* LiC4PN4F2 in Pbcm: r2SCAN meta-GGA electron effective mass 3.70 electron masses